Formula  Space group  System  Method  Remark  Conduction-band effective mass [m₀]
rhombohedral InTe (indium(II) telluride)  R3̄m, no. 166  two-dimensional crystal, number of layers: 1  r2SCAN+D3(BJ)  doubtful  0.16